- ZnLi2GeS4 (Pc, no. 7): r2SCAN strongest infrared line 342 cm-1, strongest infrared line's intensity 284 km/mol, total infrared intensity 2608 km/mol, highest polar longitudinal frequency 447 cm-1
- Ga2BaSe4 (Cccm, no. 66): r2SCAN+rVV10 and r2SCAN strongest infrared line 214 cm-1, strongest infrared line's intensity 525 km/mol, total infrared intensity 1307 km/mol, highest polar longitudinal frequency 279 cm-1
- In2FeO4 (I4_1/amd, no. 141): r2SCAN+U and PBEsol+U strongest infrared line 344 cm-1, strongest infrared line's intensity 2464 km/mol, total infrared intensity 4663 km/mol, highest polar longitudinal frequency 571 cm-1
- Er2Cs3Br9 (R-3c, no. 167): r2SCAN+rVV10 and r2SCAN strongest infrared line 189 cm-1, strongest infrared line's intensity 334 km/mol, total infrared intensity 1013 km/mol, highest polar longitudinal frequency 210 cm-1
- LiMoO2(PO4) (P21/c): r2SCAN strongest infrared line 940 cm-1, strongest infrared line's intensity 1989 km/mol, total infrared intensity 8581 km/mol, highest polar longitudinal frequency 1143 cm-1
- Sn2PtRuTa2 (I-42d, no. 122): r2SCAN strongest infrared line 241 cm-1, strongest infrared line's intensity 698 km/mol, total infrared intensity 2605 km/mol, highest polar longitudinal frequency 268 cm-1
- VAgCs2S4 (Fddd, no. 70): r2SCAN+rVV10 and r2SCAN strongest infrared line 450 cm-1, strongest infrared line's intensity 547 km/mol, total infrared intensity 1325 km/mol, highest polar longitudinal frequency 479 cm-1
- Mo3Se4S2 (P3m1, no. 156): r2SCAN+rVV10 and r2SCAN strongest infrared line 291 cm-1, strongest infrared line's intensity 120 km/mol, total infrared intensity 230 km/mol, highest polar longitudinal frequency 458 cm-1
- Li4O3H3Br (P2_1/m, no. 11): r2SCAN strongest infrared line 446 cm-1, strongest infrared line's intensity 734 km/mol, total infrared intensity 3799 km/mol, highest polar longitudinal frequency 3783 cm-1
- beta-AlLi5O4: r2SCAN strongest infrared line 463 cm-1, strongest infrared line's intensity 827 km/mol, total infrared intensity 4810 km/mol, highest polar longitudinal frequency 856 cm-1
- AgZnAsS3 (Cc): r2SCAN strongest infrared line 260 cm-1, strongest infrared line's intensity 257 km/mol, total infrared intensity 1676 km/mol, highest polar longitudinal frequency 392 cm-1
- Rb2MnTe2 (Ibam): r2SCAN+rVV10 and HSE06 strongest infrared line 175 cm-1, strongest infrared line's intensity 159 km/mol, total infrared intensity 396 km/mol, highest polar longitudinal frequency 201 cm-1